Within TPSS, hexagonal SrHSI (space group P6$_{3}$mc) (remark: doubtful) is found to have an electron band mass of 0.65 m₀.

In4Al3P6Bi (space group Cm) was studied in DFT-LDA, where its electron band mass equals 0.07 m₀.

tetragonal TlNa$_{2}$PO$_{4}$ (space group I$\bar{4}$2m) was studied in DFT (r2SCAN), where its electron band mass equals 0.67 m₀.

cubic BiLi$_{2}$Rb (space group Fm$\bar{3}$m) was studied in r2SCAN+D3(BJ), where its electron band mass equals 0.11 m₀.

rhombohedral Cr$_{3}$VS$_{6}$ (space group R$\bar{3}$) was studied in r2SCAN+rVV10 (remark: not the ground state), where its electron band mass equals 1.66 m₀.

Within HISS, tetragonal Ga$_{4}$BP$_{5}$ (space group I$\bar{4}$) is found to have an electron band mass of 0.31 m₀.

tetragonal AuCs$_{5}$O$_{2}$Se (space group P4/mmm) was studied in optB88-vdW (remark: doubtful), where its electron band mass equals 0.96 m₀.

Within DFT (r2SCAN), monoclinic Ba$_{5}$AsP$_{7}$ (space group Cm) is found to have an electron band mass of 0.47 m₀.

Within DFT (PBEsol), triclinic PbCsSe$_{3}$ (space group P$\bar{1}$) (remark: doubtful: two programs disagree under PBEsol) is found to have an electron band mass of 0.36 m₀.

Sr2HfTe4 (space group Pbam) was studied in r2SCAN+D3(BJ), where its electron band mass equals 0.46 m₀.

rhombohedral Be$_{2}$HgCd$_{2}$S$_{5}$ (space group R3m) was studied in hybrid DFT (HSE06), where its electron band mass equals 0.23 m₀.

triclinic MgSb$_{2}$F$_{12}$ (magnesium hexafluoroantimonate) (space group P$\bar{1}$) was studied in rVV10, where its electron band mass equals 0.79 m₀.

Within DFT (PBEsol), tetragonal SrCa$_{4}$O$_{5}$ (space group I4/m) (remark: doubtful) is found to have an electron band mass of 0.55 m₀.

Within hybrid DFT (HSE06), In4P3Sb (space group Pmm2) is found to have an electron band mass of 0.06 m₀.

Within PBEsol+D3(BJ), monoclinic Be$_{2}$Ge$_{2}$PAs$_{3}$ (space group C2) is found to have an electron band mass of 0.30 m₀.

Hg4C4PN7 (space group P1) was studied in DFT-LDA, where its electron band mass equals 0.69 m₀.